First-principles data

ωB97M-V/SMD//B3LYP-D4 predicts that the Ge–H bond of GeH(SiH3)2–H, a SiGe cluster model, cleaved by OH⁻ with N(CH3)4⁺ in water (3 further explicit waters, etchant at 1 mol/L, its parts already together, direct path with no adduct) (remark: this method missed its lab check; no saddle was found, so a constrained structure stands in for it) has an electronic energy of TS1 relative to separated reactants, Ge–O forming and Ge–H breaking of 78.7 kJ mol⁻¹.

RPBE on rescaled rev-vdW-DF2 geometries gives Ti on one Si site 5.4 Å below the Si-terminated C49-TiSi2(021) surface (axes a < c < b) (remark: the same calculation in rev-vdW-DF2 missed its lab check on pure metals; the real surface would probably be partly covered by its own adatoms) a reaction energy ΔE for host + Ti(s) → Ti-substituted host + Si(s) of 0.59 eV.